Task: estimate the r²SCAN+rVV10 result for a surface Ru atom (bonded to 3 H and 9 Ru, and to N of the adsorbate; 0.1 Å above the adsorbate-free surface's top heavy atom) beside intact adsorbed MeNH2 on Ru(0001) with 1 ML of H in fcc sites (coverage = 0.99/nm2).
Answer: smallest bond length d(Ru–H) 1.93 angstrom, longest Ru-H bond distance 2.00 angstrom, shortest Ru–Ru bond 2.69 angstrom, longest Ru–Ru bond length 2.72 angstrom and interatomic distance of the Ru-N bond (substrate to adsorbate) 2.39 angstrom